Measurements on Al (Fm-3m) find a Poisson's ratio of 0.33 (cast), a longitudinal speed of sound of 6420 m/s (298 K, rolled), a transverse speed of sound of 3080 m/s (mean value) and a Debye temperature of 428 K (referred to 0 K). When aluminum (space group I4/mmm, no. 139) is calculated with GGA-PBEsol, the stiffness matrix element C33 is 111.7 GPa, the stiffness matrix element C44 is 38.50 GPa, the Poisson's ratio (Voigt–Reuss–Hill average) is 0.328, the aggregate compressional wave velocity VP is 6.710 km/s, the polycrystalline transverse sound velocity is 3.393 km/s and the Debye temperature ΘD from the average sound velocity is 447.5 K.
We ran GGA-PBEsol on Ti2Co2NiSi4 (space group P3m1) and found that its stiffness matrix element C33 is 254.3 GPa and its stiffness matrix element C44 is 98.68 GPa.
We ran r²SCAN on Zr12MnNiTe4 (space group P-62m, no. 189) and found that its stiffness matrix element C33 is 184.2 GPa, its stiffness matrix element C44 is 74.10 GPa, its highest Γ-point phonon frequency of the simulation cell is 241.5 cm-1 and its excess enthalpy over a mechanical mixture of P-62m Zr6MnTe2 and P-62m Zr6NiTe2 is 18.00 meV atom⁻¹.
We ran GGA-PBE on Zr4CoAu (space group I422, no. 97) and found that its stiffness matrix element C33 is 178.2 GPa and its stiffness matrix element C44 is 23.36 GPa.
When Al2NP (space group R3m, no. 160) is calculated with r²SCAN+rVV10, the stiffness matrix element C33 is 303.9 GPa and the stiffness matrix element C44 is 57.85 GPa.
When MgCdZnO3 (space group P3m1, no. 156) is calculated with GGA-PBE, the stiffness matrix element C33 is 265.5 GPa and the stiffness matrix element C44 is 53.98 GPa.
When InAg3O2 (space group R-3m, no. 166) is calculated with GGA-PBEsol, the stiffness matrix element C33 is 102.2 GPa and the stiffness matrix element C44 is 0.72 GPa.
We ran DFT-LDA on α-tin monoxide (space group P4/nmm, no. 129) and found that its stiffness matrix element C33 is 47.91 GPa, its stiffness matrix element C44 is 31.27 GPa and its Poisson's ratio (Voigt–Reuss–Hill average) is 0.227.
We ran GGA-PBE on potassium oxide (space group P-3, no. 147) and found that its stiffness matrix element C33 is 24.79 GPa and its stiffness matrix element C44 is 9.30 GPa.
When TaNbC2 (space group P-6m2) is calculated with GGA-PBE, the stiffness matrix element C33 is 601.2 GPa and the stiffness matrix element C44 is 86.63 GPa.
When MgGeSn2O6 (space group R3, no. 146) is calculated with GGA-PBE, the stiffness matrix element C33 is 140.0 GPa, the stiffness matrix element C44 is 43.92 GPa, the Poisson's ratio (Voigt–Reuss–Hill average) is 0.330, the aggregate compressional wave velocity VP is 5.720 km/s, the polycrystalline transverse sound velocity is 2.883 km/s and the Debye temperature ΘD from the average sound velocity is 412.6 K.
When Cd6SSe3Te2 (space group P3m1, no. 156) is calculated with GGA-PBEsol, the stiffness matrix element C33 is 78.21 GPa, the stiffness matrix element C44 is 12.06 GPa and the Poisson's ratio (Voigt–Reuss–Hill average) is 0.369.
We ran GGA-PBE on MoGeSi (space group I4mm) and found that its stiffness matrix element C33 is 385.6 GPa, its stiffness matrix element C44 is 162.7 GPa, its Poisson's ratio (Voigt–Reuss–Hill average) is 0.175, its aggregate compressional wave velocity VP is 7.109 km/s, its polycrystalline transverse sound velocity is 4.460 km/s and its Debye temperature ΘD from the average sound velocity is 600.3 K.
When Cd3Hg3Se5Te (space group P3m1, no. 156) is calculated with GGA-PBEsol, the stiffness matrix element C33 is 79.26 GPa, the stiffness matrix element C44 is 11.90 GPa and the Poisson's ratio (Voigt–Reuss–Hill average) is 0.371.
When MoSi4C5 (space group P3m1, no. 156) is calculated with GFN1-xTB (tight binding), the stiffness matrix element C33 is 333.3 GPa, the stiffness matrix element C44 is 47.21 GPa and the Poisson's ratio (Voigt–Reuss–Hill average) is 0.321.
We ran GGA-PBEsol on Ge4SnSiN8 (space group R3m, no. 160) and found that its stiffness matrix element C33 is 495.9 GPa, its stiffness matrix element C44 is 148.7 GPa, its highest Γ-point phonon frequency of the simulation cell is 827.0 cm-1, its excess enthalpy over a mechanical mixture of R3m Ge2SiN4 and R3m Ge2SnN4 is 55 meV atom⁻¹, its Poisson's ratio (Voigt–Reuss–Hill average) is 0.216 and its Vickers hardness (empirical model) is 24.46 GPa.